We ran WC on HfZr3P2 in I4mm and found that its calculated band gap is 0.00 eV.
When Hf3TiO8 in C2/m (on the lattice of Hf3ZrO8) is calculated with GGA-PBEsol, the calculated band gap is 2.40 eV.
We ran HSE06 hybrid DFT on Ta3TiN2 in #156 and found that its calculated band gap is 0.00 eV.
When TiSeTe in #186 (constrained to the ZrSeTe lattice) is calculated with DFT-LDA, the calculated band gap is 0.00 eV.
We ran HSE06 hybrid DFT on Cd3Pt4In in #139 and found that its calculated band gap is 0.00 eV.
We ran LDA+U on bismuth vanadate in #12 and found that its calculated band gap is 2.75 eV.
We ran HSE06 hybrid DFT on BaAgBi in #194 and found that its calculated band gap is 0.00 eV.
We ran GGA-PBEsol on Ti2PdSi2 in #71 and found that its calculated band gap is 0.00 eV.
When Zr3C in #12 is calculated with DFT-LDA, the calculated band gap is 0.00 eV.
When NaIn2I3 in #71 is calculated with HSE06 hybrid DFT, the calculated band gap is 2.15 eV.
We ran M11 on IrAsTe in #198 (constrained to the IrSbTe lattice) and found that its calculated band gap is 5.64 eV.
When ordered AlP0.5As0.5 in #166 ((0001) biaxial strain, ε = +1.6%) is calculated with r2SCAN-L, the calculated band gap is 0.00 eV.